When tetragonal HfIrFeB₂ in I4̄m2 is calculated with HSE, the density of electronic states g(E) within roughly 0.2 eV on either side of the Fermi level is 0.335 states/eV per atom.
When LaCoPtSi2 in P4/nmm (spins ferromagnetic) is calculated with GGA-PBEsol, the density of electronic states g(E) within roughly 0.2 eV on either side of the Fermi level is 0.571 states/eV per atom, the spin polarization around the Fermi energy is 14.44 % and the maximum local spin moment is 0.481 Bohr magnetons.
When AgCu4NiSn2 in Pm is calculated with r2SCAN+rVV10, the density of electronic states g(E) within roughly 0.2 eV on either side of the Fermi level is 0.367 states/eV per atom.
We ran r²SCAN on rhombohedral MoRu in R3̄m (on the lattice of MoAg) and found that its density of electronic states g(E) within roughly 0.2 eV on either side of the Fermi level is 1.196 states/eV per atom and its mean Fermi velocity ⟨vF⟩ is 4.558 10⁵ m/s.
We ran r²SCAN on TaV2MoO6 in R3 and found that its density of electronic states g(E) within roughly 0.2 eV on either side of the Fermi level is 0.408 states/eV per atom, its spin polarization around the Fermi energy is -11.72 % and its maximum local spin moment is 1.845 Bohr magnetons.
We ran r2SCAN+rVV10 on MoZr2Se3Te3 in P3m1 and found that its density of electronic states g(E) within roughly 0.2 eV on either side of the Fermi level is 0.384 states/eV per atom.
When A-type Dy₂O₃ (on the lattice of Pm2O3) is calculated with PBEsol+SOC, the density of electronic states g(E) within roughly 0.2 eV on either side of the Fermi level is 2.700 states/eV per atom, the maximum local spin moment is 4.736 Bohr magnetons and the maximum magnitude of the site-projected orbital moment is 2.713 Bohr magnetons.
When tetragonal Sn₆Si₃C in I4̄m2 (at 4 GPa) is calculated with LAK, the density of electronic states g(E) within roughly 0.2 eV on either side of the Fermi level is 0.185 states/eV per atom.
We ran r2SCAN+D3(BJ) on 3R-NbS₂ (at 1 GPa) and found that its density of electronic states g(E) within roughly 0.2 eV on either side of the Fermi level is 0.915 states/eV per atom and its mean Fermi velocity ⟨vF⟩ is 2.254 10⁵ m/s.
We ran r²SCAN on orthorhombic Sc₂IrCoGa₄ in Amm2 (-1% biaxial strain in the (001) plane) and found that its density of electronic states g(E) within roughly 0.2 eV on either side of the Fermi level is 0.653 states/eV per atom, its E_strain is 2.462 meV per atom and its direction-averaged in-plane stress σip (positive for tension) is -2.322 GPa.
When cubic Nb₆NiAg in Pm3̄ is calculated with HISS+SOC, the density of electronic states g(E) within roughly 0.2 eV on either side of the Fermi level is 0.982 states/eV per atom.
We ran WC on IrPt4Ni3 in I4/mmm and found that its density of electronic states g(E) within roughly 0.2 eV on either side of the Fermi level is 1.625 states/eV per atom, its spin polarization around the Fermi energy is -33.27 % and its maximum local spin moment is 0.529 Bohr magnetons.
When Zr2AuIn3 in R-3m is calculated with GGA-PBEsol, the density of electronic states g(E) within roughly 0.2 eV on either side of the Fermi level is 0.588 states/eV per atom.
We ran BLYP on orthorhombic Y₅ScGa₂O₂ in Amm2 and found that its density of electronic states g(E) within roughly 0.2 eV on either side of the Fermi level is 0.758 states/eV per atom.
We ran AM05 on YSc2Pd3 in P4/mmm (at 10 GPa) and found that its density of electronic states g(E) within roughly 0.2 eV on either side of the Fermi level is 0.663 states/eV per atom.
We ran vdW-DF-cx on TiAg2Al5 in I4/mmm and found that its density of electronic states g(E) within roughly 0.2 eV on either side of the Fermi level is 0.259 states/eV per atom.
When tetragonal Sc₂NiGa in P4/mmm is calculated with r²SCAN, the density of electronic states g(E) within roughly 0.2 eV on either side of the Fermi level is 0.551 states/eV per atom and the mean Fermi velocity ⟨vF⟩ is 4.230 10⁵ m/s.
We ran r²SCAN on tetragonal Sb₂PBi in I4̄2d (remark: doubtful) and found that its density of electronic states g(E) within roughly 0.2 eV on either side of the Fermi level is 0.569 states/eV per atom.
When Hf2CoSi2 in C2/m (-1.5% biaxial strain in the (001) plane) is calculated with DFT-LDA, the density of electronic states g(E) within roughly 0.2 eV on either side of the Fermi level is 0.625 states/eV per atom.
We ran DFT-LDA on trigonal Re₃S₄Se₂ in P3m1 and found that its density of electronic states g(E) within roughly 0.2 eV on either side of the Fermi level is 0.980 states/eV per atom.
When Mo3Ru4Co in Cmm2 is calculated with vdW-DF, the density of electronic states g(E) within roughly 0.2 eV on either side of the Fermi level is 1.031 states/eV per atom.
When Ag5Ni3 in P2/m is calculated with N12, the density of electronic states g(E) within roughly 0.2 eV on either side of the Fermi level is 0.706 states/eV per atom.
We ran r²SCAN on monoclinic Pt₂Ni₃B₂ in C2/m and found that its density of electronic states g(E) within roughly 0.2 eV on either side of the Fermi level is 0.452 states/eV per atom.
We ran GGA-PBEsol on rhombohedral TaMo₂Ni in R3̄m and found that its density of electronic states g(E) within roughly 0.2 eV on either side of the Fermi level is 0.920 states/eV per atom and its mean Fermi velocity ⟨vF⟩ is 3.981 10⁵ m/s.